[PET-MAD-S 1.6+D3(BJ) (machine-learned potential)] ordered In₂S₂Te₀.₅Se₀.₅ in No. 8: lowest optical phonon at the zone centre (negative if imaginary) = 20.10 cm⁻¹
[SevenNet-l3i5 (machine-learned potential)] Zr₈C₄S in No. 115: bulk modulus = 165 GPa
[PBE0-1/3] Cd₆S₂Se₃Te in No. 8, -0.8% (001) biaxial strain: computed band gap = 2.43 eV
[TASK] ordered Sr₀.₅Ca₀.₅PdO₃ in No. 38, uniaxially strained by -0.8% along [010] (remark: doubtful): mean electron effective mass = 1.66 electron masses
[DFT (PBEsol)] FeBi₂PbO₆ in No. 146, ordering with R3 symmetry, 100% of pairs unlike: largest spin moment on one atom = 3.605 μB
[DFT (r2SCAN)] InAl2Ga2N3As2 in Cm: volume = 15.9 Å³ per atom
[r²SCAN+D3(BJ)] C₂H₁₂F₆N₂Si in No. 15, at a pressure of 3 GPa: mean electron effective mass = 0.97 electron masses
[PET-MAD-S 1.6 (machine-learned potential)] InGa₅AsP₅ in No. 156 (remark: without LO-TO splitting): highest zone-center phonon frequency = 382 cm⁻¹
[PET-MAD-S 1.6 (machine-learned potential)] HfCo₆Ge₆ in No. 191, -1.6% (101̄0) biaxial strain: volume = 12.5 Å³ per atom
[PET-OMat-S (machine-learned potential)] Cd₅ZnSe₅Te in No. 143: lowest optical phonon at the zone centre (negative if imaginary) = 34.49 cm⁻¹
[DFT (PBEsol)] Cs₆H₂ClF₃ in No. 8: bulk modulus = 16 GPa
[mBEEF] V4WC4P in R-3m: density of states within about 0.2 eV of the Fermi level = 0.686 states/eV per atom